1. clean (-111) surface of monoclinic ZrO2, ordered monolayer of the thiol C18H38S (R-SH → RS* + H*, R = octadecyl, H* on a surface anion), 4.51 × 10¹⁴ molecules/cm², 2 per cell: r2SCAN+rVV10 on rev-vdW-DF2 geometries (remark: this kind of calculation missed its lab check; such changes were mostly too negative; protons moved, so the layer isn't quite the equation's product) change in work function on coating (the step in the vacuum level, with no band bending) -0.49 eV
2. iridium (Fm-3m, cubic), tungsten diffusion via vacancies, Ir-site substitutional–vacancy pair, vacancy also on the Ir site: PBEsol on r2SCAN geometries (remark: not checked against measurements) migration barrier (in all three dimensions) 3.13 eV, top of the highest hop in which the guest moves (above the lowest guest-vacancy pair) 3.13 eV, solute-vacancy binding energy (positive if they attract) -0.14 eV
3. the reaction RhCl(CO)2* → RhCl(CO)* + CO* on Rh(111) precovered with 6.0 O per nm², 1.01 nm² cell: r2SCAN+rVV10//rev-vdW-DF2 (remark: the same calculation in rev-vdW-DF2 missed its lab check on clean surfaces' barriers; the barrier may be too high, as the path starts above the reactants' lowest state; the slab's lower magnetic state isn't used) activation barrier from the adsorbed reactant 0.27 eV, energy of the transition state relative to the gas-phase reactant -2.68 eV, energy of the transition state less that on the clean surface, both relative to the gas 1.15 eV
4. wurtzite-type Ga0.67Sc0.33N(0001) capacitor with Ta-terminated TaN(111) electrodes at zero bias, t = 8 cation layers, cation-ordered alloy (minority species in zigzag chains), TaN (B1) strained to lattice-match the film, monodomain state: RPBE on r2SCAN+rVV10 geometries (remark: the same calculation in r2SCAN+rVV10 missed its lab check; the electrode is strained by up to 6.5%; an interface reacted; includes any change in the interface's bonding) change in the electron barrier on polarization switching (pointing away from the electrode minus toward it) 0.68 eV
5. dissociation of adsorbed cyclo[CH(SiI)CHCHCHCH] into adsorbed Cp and adsorbed SiI on Ru/Si-terminated CsCl-type RuSi(110): rev-vdW-DF2 Si-C distance in the transition state (breaking bond) 2.55 Å, magnitude of the transition state's imaginary frequency (rigid slab) 64 cm-1, net Bader charge on the adsorbate in the transition state -0.28 e, zero-point correction to the forward barrier -0.02 eV
6. a regular Si-Si bond near the interface of nitrided SiO2 on Si(001), 1.2 Å into the Si from interface 1, at a site bonded to 1 N + 3 Si, Fermi level at the VBM of Si: DFT-r2SCAN (remark: one site in one model; not checked against measurements) formation energy from the neutral site as built (charge 0) 0.00 eV
7. gallium(III) nitride (P63mc, hexagonal), Li interstitial at the (0001) I1 stacking fault, net charge +1 e: DFT-r2SCAN Bader charge of Li (on the lowest site in the fault) 0.84 e, distance from Li to its nearest atom (on the lowest site in the fault) 1.908 Å, Bader charge of Li (far from the fault) 0.85 e, distance from Li to its nearest atom (far from the fault) 1.943 Å
8. OH on Se's site in free-standing monolayer 1T-PtSe2: DFT-HSE06 (remark: a hybrid suits the metal reservoir poorly; not checked against measurements) formation energy when neutral (from O2 gas, H2 gas and solid Se) -0.22 eV
9. amorphous HfO2 surface bearing 6.7 OH groups per nm², reaction C4H7O2* + H* → C3H8 + CO2* at a full inhibitor layer of butanoic acid (bound by nPrCOOH + OH* → C4H7O2* + H2O; 5.0 per nm²), 1.19 nm² supercell: r2SCAN+rVV10 (remark: this method missed its lab check on layers' densities and losses; one patch of a glass that a learned potential made) activation barrier 3.01 eV
10. elementary step TaF3* + * → TaF2* + F* on TaSi2(10-12) with Si termination: harmonic transition-state theory on r2SCAN+rVV10//rev-vdW-DF2 (remark: the same calculation in rev-vdW-DF2 missed its lab check on barriers) log10 of the forward rate constant in s⁻¹ (200 °C) 7.2, log10 of the forward rate constant in s⁻¹ (300 °C) 8.3, log10 of the forward rate constant in s⁻¹ (400 °C) 9.0, log10 of the backward rate constant in s⁻¹ (300 °C, per site at unit coverages) 6.5, log10 of the reaction probability per collision from the gas (300 °C) 0.0
11. P42/nmc tetragonal Hf0.5Zr0.5O2 containing 12.5% lutetium and 12.5% niobium on the metal sites, relaxed lattice parameters and positions (zero stress), one Hf12Zr12Lu4Nb4O64 SQS, no configurational averaging: DFT-PBEsol (remark: the same calculation in r2SCAN+rVV10 missed its lab check) mean static permittivity (at fixed strain) 40.5, lowest principal static permittivity (at fixed strain) 22.9, middle principal static permittivity (at fixed strain) 46.4, highest principal static permittivity (at fixed strain) 52.2
12. SnNi3 (Pmmn, orthorhombic), a < b setting: DFT-PBEsol (remark: not checked against measurements) product ρλ of resistivity and mean free path (constant mean free path, along a) 8.65 ×10⁻¹⁶ Ω m², product ρλ of resistivity and mean free path (constant mean free path, along b) 12.7 ×10⁻¹⁶ Ω m², product ρλ of resistivity and mean free path (constant mean free path, along c) 9.64 ×10⁻¹⁶ Ω m², product ρλ of resistivity and mean free path (constant mean free path, averaged over directions) 10.1 ×10⁻¹⁶ Ω m²
13. atomic Cl adlayer on Co(0001), surface cell area 0.85 nm²: rev-vdW-DF2 work function (9.4 per nm²) 5.40 eV, mean Bader charge per adsorbate (9.4 per nm²) -0.46 e, work function (10.6 per nm²) 5.67 eV, mean Bader charge per adsorbate (10.6 per nm²) -0.44 e, work function (14.1 per nm²) 6.38 eV, mean Bader charge per adsorbate (14.1 per nm²) -0.37 e
14. chlorine–argon neutral-atom pair in isolation, lowest state found, classical two-body scattering using the repulsive portion of V(R), COM collision energy: scalar-relativistic MP2 (remark: not checked against measurements) momentum-transfer cross section (at 100 eV) 3.44 Å², momentum-transfer cross section (at 300 eV) 1.99 Å², momentum-transfer cross section (at 1000 eV) 0.860 Å²
15. TiC(100)-supported Ag_3 cluster (bare support), unreacted with the surface: RPBE (remark: the same calculation in r2SCAN+rVV10 missed its lab check) energy of the heaped or upright form less the flat-lying form -0.34 eV
16. cassiterite (stannic oxide), Ni_Sn, charge q = 0, n_def = 1×10²⁰ cm⁻³: PBEsol (partly with r2SCAN force constants) + T-matrix and Boltzmann transport (remark: the same calculation in r2SCAN missed its lab check) lattice thermal conductivity at 300 K (perpendicular to c) 27.8 W/(m K), lattice thermal conductivity at 300 K (along c) 38.6 W/(m K)
17. HfV2H4 (I41/a), r2SCAN structure: r2SCAN + Boltzmann transport with a constant mean free path (remark: this method missed its lab check; the bands' parts of the mean Hall coefficient nearly cancel, so unequal scattering could change even its sign) ordinary weak-field Hall coefficient at 295 K (negative if electron-like) (field along a) 1.22 ×10⁻¹⁰ m³/C, ordinary weak-field Hall coefficient at 295 K (negative if electron-like) (field along c) -3.36 ×10⁻¹⁰ m³/C, ordinary weak-field Hall coefficient at 295 K (negative if electron-like) (averaged over directions) -0.308 ×10⁻¹⁰ m³/C
18. breakup of adsorbed Al(CH3CH(CH2)CH3)Cl into surface-bound AlCl and CH3CH(CH2)CH3 fragments on the Al/Co-terminated (110) face of CoAl: RPBE//rev-vdW-DF2 (remark: this method puts whole depositions too far uphill) reaction energy (each species adsorbed separately) -0.06 eV
19. gold (Fm-3m, cubic), O_i: RPBE (remark: not checked against measurements) formation energy relative to that of O's most stable site 0.00 eV
20. InMe3 adsorbed on 4H-SiC(0001), with one H on each top Si atom, associative (non-dissociative) adsorption at 1.02 nm⁻²: r2SCAN+rVV10 shortest nonbonded distance from adsorbate In to surface H 2.50 Å
21. Si–O bond cleavage in Si(OH)3-OB(OH)3⁻ (borosilicate glass cluster model) by HF in aqueous solution, 1 M etchant, 3 more waters treated explicitly, associative channel, distinct from the lowest-lying path found: ωB97M-V/C-PCM//B3LYP-D4 (remark: this method missed its lab check) Gibbs energy barrier at 25 °C (largest rise from the reactants or any minimum reached first) 71.5 kJ/mol
22. amorphous Al2O3 with 7.2 F atoms/nm², surface Al atom (bonded to F and 3 O; 1.6 Å below the adsorbate-free surface's top heavy atom) beside intact adsorbed AlMe2Cl, surface coverage 0.90 nm⁻²: HSE06 ΔSCF on r2SCAN+rVV10 geometries (remark: its lab check passed, but had no case like this; one small patch, and a learned potential made the glass; the surface is metastable, as it has a lower form; its calibration, in a metal, may not carry over; a bond of the surface opens) core-level Al 2p3/2 binding energy (from the vacuum level of the adsorbate-free surface, calibrated to one measured line) 81.08 eV
23. AlIr (Pm-3m, cubic), free-standing (111) nanofilm (thickness 0.78 nm), conduction along [1-21] at 300 K, 9 layers of atoms, each face ending in aluminum: DFT-r2SCAN (remark: not checked against measurements) ballistic conductance per width (Fermi level shifted by -0.2 eV) 6.87 G₀/nm, ballistic conductance per width (Fermi level shifted by -0.1 eV) 6.58 G₀/nm, ballistic conductance per width (Fermi level shifted by +0.1 eV) 5.86 G₀/nm, ballistic conductance per width (Fermi level shifted by +0.2 eV) 5.96 G₀/nm
24. amorphous Ga-Zn oxide (Ga:Zn = 1:1), O atom (bonded to 2 Ga and 2 Zn; 2.91 Å from the defect) at interstitial H (charge -1; as a hydroxyl; nearest metals Zn at 2.3 Å, Ga at 2.3 Å, Ga at 2.5 Å, Ga at 3.2 Å and Zn at 3.3 Å): HSE06 on r2SCAN geometries (remark: such values missed their lab check; a learned potential made the glass; it may ionize in a larger cell; metals trap two of the electrons, and in HSE06 such forms are almost never as stable as charge +1; includes a lasting rearrangement of the glass) quadrupole coupling C_Q of ¹⁷O -1.62 MHz
25. aqueous-phase deprotonation reaction [Pd(C2H3N3)(H2O)3]²⁺ → [Pd(C2H3N3)(OH)(H2O)2]⁺ + H⁺, ligand, in any protonation state: 1,2,4-triazole: ωB97M-V/C-PCM//B3LYP-D4 with no outer waters and a literature proton hydration energy (remark: the same calculation in ωB97M-V/SMD missed its lab check) pKa at 25 °C -4.2
26. polar orthorhombic (Pca21) Hf0.5Zr0.5O2 with B on 6.25% of the cation sites and compensating vacancies on 1.56% of the O sites, stress-free, one quasi-random Hf15Zr15B2O63 cell, single domain, axis 1 the long one and 3 along the polarization as counted from fluorite: DFT-r2SCAN (remark: not checked against measurements) elastic constant C44 75 GPa, elastic constant C55 48 GPa, elastic constant C66 94 GPa
27. amorphous 10:1:1 indium-gallium-zinc oxide, In atom (neighbours O at 2.11, 2.12, 2.22, 2.35 and 2.37 Å; H at 1.94 Å; nearest metal In at 3.29 Å; 1.94 Å from the defect) at an O vacancy holding one H (charge +1; as H on metal; the missing O was bonded to 3 In; nearest metals In at 1.9 Å, In at 2.2 Å, In at 2.8 Å, In at 3.3 Å and In at 3.6 Å): HSE06 on r2SCAN geometries (remark: such values missed their lab check, which had only other elements; a learned potential made the glass) quadrupole coupling C_Q of ¹¹⁵In -115 MHz, field-gradient asymmetry η 0.62
28. an isolated pair of neutral Rh and In atoms, lowest electronic state found, head-on collision, by centre-of-mass energy: scalar-relativistic Hartree-Fock (remark: not checked against measurements) distance of closest approach (at 3000 eV) 0.509 Å
29. the product complex of the gas-phase protolysis Al(CH3CH(CH3)O)(CH3)2 + HCOOH → Al(HCOO)(CH3)2 + CH3CH(CH3)OH, singlet: ωB97X-D3(BJ) H-O distance (bond that the reaction forms) 1.02 Å, H-O Mayer bond order (bond that the reaction forms) 0.77
30. SiCl2CH3* → CH3* + SiCl2* on Co/Si-terminated CoSi(100): r2SCAN+rVV10//rev-vdW-DF2 (remark: the same calculation in rev-vdW-DF2 missed its lab check; the slab's lower magnetic state isn't used) activation barrier from the adsorbed reactant 0.88 eV
31. β-Si3N4(0001) with 6.0 NH2 and 6.0 NH per nm², etch step (*N)2TiF2 + HF(g) → (*N)TiF3 + *NH (HF breaking the Ti-N back bond; once the site has reacted with 1 HF; Ti in place of the reacting Si atom; the site also has a dative bond to *NH2), 1.50 nm² cell: RPBE//r2SCAN+rVV10 (remark: not checked against measurements; a lower adsorbed state, with the proton already passed, may exist) adsorption energy before reaction (negative if bound) -0.45 eV
32. aluminum–scandium neutral-atom pair in isolation, lowest-energy electronic solution found, vs. two non-interacting atoms: scalar-relativistic CCSD(T) (remark: not checked against measurements) interaction energy (1 Å apart) 75.94 eV, interaction energy (1.1 Å apart) 50.05 eV, interaction energy (1.2 Å apart) 32.36 eV, interaction energy (1.3 Å apart) 21.38 eV, interaction energy (1.4 Å apart) 14.42 eV, interaction energy (1.5 Å apart) 9.947 eV